First-principles data

## Cd2Zn2SeTe3 [R3m], periodic 4/4 multilayer
PBEsol results
E_form: -0.41 eV per atom

## GeScBiS2Te2 [Imm2], periodic 1/1 multilayer
r2SCAN results
volume: 28.4 Å3/atom

## Cd2Co2AuRhTa2 [P-4m2], periodic 2/2 multilayer
PBEsol results
E_form: -0.01 eV per atom

## W
r2SCAN results
bulk modulus B_0: 320 GPa
lab value: bulk modulus = 307 GPa

## Mo2ZnMnO8 [P2], periodic 1/1 multilayer
AK13 results
highest spin magnetic moment among all atomic sites: 4.483 μB

## ZnAuPtNi [P4/mmm], periodic 1/1 multilayer
r2SCAN+SOC results
magnetic moment: 0.15 μB per atom

## ordered Ba0.5Sr0.5C2 [C2/m], periodic 2/2 multilayer
rMS-RPBEl results
E_form: -0.09 eV per atom

## MgCaSrH6 [P3m1], periodic 1/1 multilayer
HSE06 results
conduction-band effective mass: 0.43 m₀

## CuNi3Ca2SiGe [P3m1], periodic 1/1 multilayer
HSE06 results
theoretical electronic band gap: 0.00 eV

## InSc3S6 [R3]
PET-OMat-S (machine-learned potential) results
Voigt–Reuss–Hill shear modulus: 30.29 GPa
modulus of elasticity (Hill average): 80.40 GPa
single-crystal elastic constant C11: 117.3 GPa
single-crystal elastic constant C12: 61.71 GPa
single-crystal elastic constant C13: 55.80 GPa
single-crystal elastic constant C33: 116.5 GPa

## ZnAuPd2 [P4/mmm]
HSE06 results
theoretical electronic band gap: 0.00 eV

## Sc3ZnN [Pm-3m]
r2SCAN-L results
density of states within about 0.4 eV of the Fermi energy: 0.774 states/eV per atom

## SnPt5 [Cmmm]
PET-OMat-S (machine-learned potential) results
bulk modulus B_0: 207 GPa

## FeN2 [Pnnm]
r2SCAN results
density of states within about 0.4 eV of the Fermi energy: 0.748 states/eV per atom

## FeCoRuGe [F-43m], 1 + 1 superlattice
PBEsol results
bulk modulus B_0: 228 GPa

## Hg2Zn3MgTe2Se4 [Cm]
PET-OMAD-S (machine-learned potential) results
E_form: -0.49 eV per atom